Computed values

When an O atom (bonded to 3 Ga; 2.73 Å from the defect) at an O vacancy (charge +2; the missing O was bonded to 1 In and 2 Ga; nearest metals Ga at 2.0 Å, In at 2.0 Å, Ga at 3.0 Å, Ga at 3.1 Å and Ga at 3.5 Å) in non-crystalline In–Ga–Zn oxide with [In]:[Ga]:[Zn] = 2:3:1 is calculated with LAK on r²SCAN geometries (remark: such values missed their lab check; a learned potential made the glass; the sign means little, as η is near 1), the ¹⁷O quadrupole coupling C_Q (eQV_zz/h) is 2.56 MHz. When an O atom (in C2H3O2; bonded to C; accepting an H bond from O) of reacted acetic acid (split into C2H3O2 (on Al) and H (on O)) on bare amorphous Al2O3 (coverage 0.90 per nm²) is calculated with HSE06 ΔSCF on r²SCAN+rVV10 geometries (remark: one small patch, and a learned potential made the glass; other products may be lower), the O 1s core ionization energy (relative to the vacuum level of the surface with no adsorbate, calibrated using one experimental peak) is 537.58 eV and the ΔBE(O 1s) vs. the substrate peak is 0.75 eV. We ran ωB97M-V/C-PCM//B3LYP-D4 on the oxidative attack of H2SO5 in water on the Si–Si bond of SiH(OH)-Si at a (100)-type edge of the hydrogen-terminated Si10 cage model of silicon (3 further explicit waters, etchant at 1 mol/L, its parts already together, a second alternative to the lowest path found, multistep oxidation) (remark: this method missed its lab check) and found that its ΔG‡ at 25 °C (maximum rise in G from the reactants or any prior minimum) is 114.8 kJ mol⁻¹. When interstitial H near the Al2O3/In0.5Ga0.5As(110) interface (0.1 Å into the amorphous Al2O3 from interface 2, the lower (110) face of In0.5Ga0.5As against Al2O3, bonded to 1 As at charge +1, bonded to 1 As at charge -1) is calculated with TASK (remark: one site in one model; one charge is only metastable; not converged with the cell's size; the same calculation in HSE06 missed its lab check), the thermodynamic charge-state transition energy (0/-1) from the valence band top of In0.5Ga0.5As is -0.35 eV. We ran r²SCAN with half a core hole on an O atom (neighbours In at 2.06 Å (which has 5 O), In at 2.08 Å (5 O), In at 2.08 Å (5 O); 2.52 Å from the defect) at an O vacancy (charge +2; the missing O was bonded to 4 In; nearest metals In at 2.4 Å, In at 2.4 Å, In at 2.4 Å, In at 2.5 Å and In at 3.1 Å) in amorphous-phase In2O3 (1 eV broadening, energies calibrated against the measured ZnO peak) (remark: such values missed their lab check; a learned potential made the glass) and found that its O K-edge XANES onset energy at σ = 0.25 Mb is 531.13 eV, its E_centroid (O K-edge XAS, 528–548 eV) is 538.78 eV, its energy position of peak 1 of 4 in the O K-edge X-ray absorption near-edge structure is 534.0 eV, its energy of the 2nd of 4 maxima in the oxygen K-edge X-ray absorption spectrum is 537.5 eV, its E_peak (O K-edge absorption, peak 3 of 4) is 540.6 eV and its E_peak (O K-edge XAS, peak 4 of 4) is 544.0 eV. We ran RPBE on r²SCAN geometries on a Bi-for-N substitution (Bi(N)) in Ti2N [P4_2/mnm] (Δμi ≤ 0 and vacancy E_f ≥ 0 as the only bounds on the rich limits, no limits from other compounds) (remark: not checked against measurements) and found that its dissolution energy of Bi from bulk Bi (Ti-rich) is 6.51 eV and its dissolution energy of Bi from bulk Bi (N-rich) is 10.06 eV. We ran r2SCAN meta-GGA on interstitial N (N(i)) in cubic GaAs (charge 0, C2v symmetry, local vibrational mode: the 2nd highest of 3) and found that its wave number within the harmonic approximation is 685 cm^-1, its harmonic wavenumber for a supercell of 64 lattice sites with single-k-point sampling is 688 cm^-1 and its harmonic vibrational frequency with the defect's ¹⁴N replaced by ¹⁵N is 664 cm^-1. We ran r²SCAN+rVV10//rev-vdW-DF2 on HI adsorbed on Rh(111) precovered with 1.3 hfac per nm² (1.57 nm² cell, hfac: hexafluoroacetylacetonate) (remark: the same calculation in rev-vdW-DF2 missed its lab check on clean surfaces; the slab's lower magnetic state isn't used) and found that its adsorption energy E_ads (negative = bound) is -1.15 eV. When NH2 on Cl- and NH-terminated β-Si3N4(0001) (6.0 and 6.0 per nm², respectively) (coverage 0.67 per nm², reacted: its N on 1 Si, Cl came loose from the slab, and in the surface 1 Si-Cl bond opened) is calculated with ωB97M-V//r²SCAN+rVV10 (remark: not checked against measurements; other products may be lower), the E_ads for reactive adsorption from the gas phase (negative if exothermic) is -0.74 eV. When interstitial C (C(i)) in TiAlN2 [I4_1/amd] (most stable configuration, C chemical potential from CH4 (reactant) and H2 (product)) is calculated with PBEsol on rescaled r²SCAN geometries (remark: not checked against measurements), the solution energy without ZPE correction is 6.17 eV and the ΔE_sol (with r2SCAN ZPE correction) is 5.67 eV. We ran G0W0@ωB97X-D3(BJ)//ωB97X-D3(BJ) on gaseous MoO2Cl2(py) (name: dichlorodioxo(pyridine)molybdenum) (remark: not checked against measurements) and found that its binding energy of occupied level 7 counted down from the HOMO, degenerate levels counted once is 11.8 eV, its binding energy of occupied level 8 counted down from the HOMO, degenerate levels counted once is 12.3 eV, its binding energy of occupied level 9 counted down from the HOMO, degenerate levels counted once is 13.1 eV, its binding energy of occupied level 10 counted down from the HOMO, degenerate levels counted once is 13.3 eV, its binding energy of occupied level 11 counted down from the HOMO, degenerate levels counted once is 13.7 eV and its binding energy of occupied level 12 counted down from the HOMO, degenerate levels counted once is 13.9 eV. When the etch step (*Ge)(*GeH)2Ge(OH) + H2O(g) → (*Ge)(*GeH)Ge(OH)2 + *GeH2 (H2O breaking the Ge-Ge chain bond) on Ge(110), with one H on each top Ge atom (1.36 nm² cell) is calculated with r²SCAN+rVV10 (remark: its k-points omit Γ, so the gap may be too wide), the slab valence band maximum (VBM) including surface states, relative to vacuum, before reaction is -5.13 eV and the lowest unoccupied level of the slab relative to the vacuum level before reaction is -3.00 eV. We ran ωB97X-D3(BJ) on gaseous SiH2ClSiHI2 and found that its μ_tot is 0.86 D. We ran r²SCAN+rVV10 on a single Y adatom on Pd(100) (remark: this method missed its lab check on metal adatoms; the slab's magnetism may be an artefact) and found that its energy change on adsorbing an isolated atom on the surface (negative if bound) is -7.249 eV. We ran r²SCAN+rVV10 on a gain peak (mostly the O-H stretch of hydrogen-bonded OH bonded to three Ti; the lower in wavenumber of 2 such) in the infrared difference spectrum (after less before, reacting groups only, field normal to the surface, 20 cm-1 line width) of the step O-H* + MoO2Cl2 → O-MoO2Cl* + HCl on TiN(111) capped by a complete O layer occupying the sites the next N layer would take, one O in three bearing H (cell covering 0.9 square nanometres) (remark: such values missed their lab check in r2SCAN+rVV10; an idealized termination; the product may have lower forms) and found that its wave number (harmonic) is 3431 cm^-1. We ran LC-ωPBE-D3(BJ)/SMD//B3LYP-D4 on the aqueous oxidation of the Si-Si bond of Si(SiH3)F2-SiH3 (a cluster model of silicon) by HO2⁻ (4 further explicit waters, etchant at 1 mol/L, multistep oxidation) (remark: this method missed its lab check; a deeper minimum may come first, from which it would be higher) and found that its ΔG‡ at 25 °C (maximum rise in G from the reactants or any prior minimum) is 49.5 kJ mol⁻¹ and its log₁₀(k_TST/s⁻¹) per bond (25 °C, [etchant] = 1 M) is 4.1.